Calculated properties

β-Si3N4(0001), surface coverage 6.0 NH2 nm⁻² and 6.0 NH nm⁻², reaction CoCp(CO)2 → Co(C5H5)(CO)* + CO (neutral ligand's displacement), 1.50 nm² cell
functional: r2SCAN+rVV10
remark: its electronic state is in doubt
Bader charge of reacting N (TS): -1.53 e
Bader charge of reacting Co (TS): 0.88 e
Bader charge of reacting C (TS): 0.92 e